Calculated properties

## HfLiGa [P$\bar{6}$m2]
DFT-PBEsol results
electronic DOS in a window of about ±0.2 eV centered on the Fermi energy: 0.565 states/eV per atom
mean Fermi speed: 3.578 10⁵ m/s

## AlBAs$_{2}$ (11$\bar{2}$0) surface [R3m], 12.8 Å thin film
DFT (LDA) results
γ$_{surf}$: 0.69 J/m²